Computed values

r²SCAN on r²SCAN+rVV10 geometries gives a surface Mo atom (bonded to H, O and 10 Mo, and to C of the adsorbate; 1.0 Å below the adsorbate-free surface's top heavy atom) beside intact adsorbed AlEt3 on Mo(110), with half a layer of O in threefold hollows (2×1) (coverage 0.89 per nm²) (remark: at best metastable, as a reacted form is lower) an atoms-in-molecules (AIM) charge on Mo in the ground state of 0.46 e and a Bader charge on Mo in the core-hole state, including the charge of the hole of 0.02 e.